- amorphous Si66N34 at 2.391 g/cm³: r2SCAN meta-GGA (remark: a learned potential made the glass) low-frequency dielectric constant 12.492
- melt-quenched amorphous silicon calcium oxynitride (Ca/(Si+Ca) = 0.49, N/(N+O) = 0.39): r2SCAN+rVV10 (remark: a learned potential made the glass) isochoric specific heat capacity from harmonic phonons at 100 K 0.268 J/(g K), isochoric specific heat capacity from harmonic phonons at 150 K 0.420 J/(g K), isochoric specific heat capacity from harmonic phonons at 200 K 0.541 J/(g K), isochoric specific heat capacity from harmonic phonons at 250 K 0.637 J/(g K), isochoric specific heat capacity from harmonic phonons at 300 K 0.713 J/(g K), isochoric specific heat capacity from harmonic phonons at 400 K 0.821 J/(g K)